[harmonic transition-state theory on rev-vdW-DF2] reaction HCl* → Cl* + H* on Si-terminated tetragonal MoSi2(112) precovered with 3.2 CH per nm², simulation cell of 1.24 nm² in the surface plane (remark: this method missed its lab check on clean surfaces' barriers; any barrier to entering the layer is left out): log10 of the reaction probability per collision from the gas (300 °C, if the layer doesn't block it) = -0.2
[harmonic transition-state theory on r2SCAN+rVV10//rev-vdW-DF2] SiH3OC(CH3)(CHC(CH3)(O))* → acac* + SiH3* on Ir(211), acac: acetylacetonate (remark: the same calculation in rev-vdW-DF2 missed its lab check on barriers; the path may rise further; the barrier may be far too high, as the path may not begin at the reactant's lowest pose; it probably has a faster way to split; only an estimate, as no saddle converged; a reactant or product has no intact minimum; further bonds break past the saddle): log10 of the reaction probability per collision from the gas (300 °C) = 0.0
[harmonic transition-state theory on r2SCAN+rVV10//rev-vdW-DF2] reaction Ru(acac)2(CO)2* → Ru(acac)2(CO)* + CO* on Ru(0001) precovered with 7.5 H per nm², 1.59 nm² cell, acac: acetylacetonate (remark: the same calculation in rev-vdW-DF2 missed its lab check on clean surfaces' barriers; any barrier to entering the layer is left out; may be too fast, as any rise to the separated fragments isn't counted): log10 of the reaction probability per collision from the gas (300 °C, if the layer doesn't block it) = 0.0
[harmonic transition-state theory on optB88-vdW//rev-vdW-DF2] reaction Cu(acac)2* → Cu(acac)* + acac* on Al-terminated θ-CuAl2(001), acac: acetylacetonate (remark: the same calculation in rev-vdW-DF2 missed its lab check on barriers; the saddle has no imaginary mode on a rigid slab; the surface itself rearranges; it probably has a faster way to split): log10 of the reaction probability per collision from the gas (300 °C) = 0.0
[harmonic transition-state theory on r2SCAN+rVV10//rev-vdW-DF2] Mo(CO)6(a) → Mo(CO)5(a) + CO(a) on oxygen-precovered molybdenum (110) at 11.4 O nm⁻², simulation cell of 1.75 nm² in the surface plane (remark: the same calculation in rev-vdW-DF2 missed its lab check on clean surfaces' barriers; the layer has a lower arrangement that the search missed; the layer rearranges into a higher form than its reference, and a lower one may exist; may be too fast, as any rise to the separated fragments isn't counted): log10 of the reaction probability per collision from the gas (300 °C, if the layer doesn't block it) = 0.0
[harmonic transition-state theory on RPBE//rev-vdW-DF2] Rh(CH2CHCH2)3(a) → Rh(CH2CHCH2)2(a) + CH2CHCH2(a) on hydrogen-precovered rhodium (111) at 12.7 H nm⁻², simulation cell of 1.57 nm² in the surface plane (remark: any barrier to entering the layer is left out; DFT didn't follow the whole path; may be too fast, as any rise to the separated fragments isn't counted): log10 of the reaction probability per collision from the gas (300 °C, if the layer doesn't block it) = -12.2
[harmonic transition-state theory on RPBE//rev-vdW-DF2] reaction Ni(iPr-dad)2* → Ni(CH3CH(CH3)NCHCHNC(CH3)CH3)(iPr-dad)* + H* on Ni/Si-terminated NiSi(111) precovered with 13.0 Si per nm², 1.54 nm² cell, iPr-dad: 1,4-diisopropyl-1,4-diazabutadiene (remark: the search may have missed a lower arrangement of the layer): log10 of the reaction probability per collision from the gas (300 °C) = -19.8
[harmonic transition-state theory on optB88-vdW//rev-vdW-DF2] the reaction NbH3Cp2* → NbH2Cp2* + H* on Si-terminated NbSi2(10-12) precovered with 4.9 I per nm², 2.05 nm² cell (remark: the same calculation in rev-vdW-DF2 missed its lab check on clean surfaces' barriers; the barrier may be far too high, as the path may not begin at the reactant's lowest pose; the layer rearranges into a higher form than its reference, and a lower one may exist; may be too fast, as any rise to the separated fragments isn't counted): log10 of the reaction probability per collision from the gas (300 °C, if the layer doesn't block it) = -11.7
[harmonic transition-state theory on r2SCAN+rVV10//rev-vdW-DF2] reaction TiCpCl3* → TiCl3* + (Cp)* on Si-terminated C54-TiSi2(111) precovered with 8.8 Cl per nm², simulation cell of 1.36 nm² in the surface plane (remark: the same calculation in rev-vdW-DF2 missed its lab check on clean surfaces' barriers; the surface itself rearranges; counts from the reactant's rearranged layer; the top may be too high, as its layer is in a higher form than the reactant's; the search may have missed a lower arrangement of the layer; may include a further rebuilding of the surface; a lower path may have been missed; only an estimate, as no saddle converged; may be too fast, as any rise to the separated fragments isn't counted): log10 of the reaction probability per collision from the gas (300 °C, if the layer doesn't block it) = -33.7
[harmonic transition-state theory on optB88-vdW//rev-vdW-DF2] reaction Al(CH3)2Cl* → Al(CH3)2* + Cl* on Al-terminated γ-TiAl(110) precovered with 8.8 Cl per nm², simulation cell of 1.37 nm² in the surface plane (remark: the same calculation in rev-vdW-DF2 missed its lab check on clean surfaces' barriers; the barrier may be far too high, as the path may not begin at the reactant's lowest pose; the surface itself rearranges; counts from the reactant's rearranged layer; the search may have missed a lower arrangement of the layer; may include a further rebuilding of the surface; the layer is metastable; getting through the layer probably has a higher barrier; may be too fast, as any rise to the separated fragments isn't counted): log10 of the reaction probability per collision from the gas (300 °C, if the layer doesn't block it) = -15.4